monoclinic LiCeNp2Se4 (P2/m)
functional: r2SCAN
computed fundamental gap including spin–orbit effects: 0.00 eV

rhombohedral KPuI6 (R-3)
functional: r2SCAN+rVV10
Pu-site μ_spin magnitude (incl. SOC): 3.84 μB

monoclinic Ag3IrBr2F6 (C2/m)
functional: r2SCAN
mean atoms-in-molecules (AIM) charge on Ag: 0.69 e
mean atoms-in-molecules (AIM) charge on Ir: 2.34 e
mean atoms-in-molecules (AIM) charge on Br: -0.38 e
mean atoms-in-molecules (AIM) charge on F: -0.61 e

monoclinic PdBi (P2_1/c)
functional: r2SCAN
average atomic basin volume of palladium from Bader analysis: 18.9 Å³
average atomic basin volume of bismuth from Bader analysis: 24.0 Å³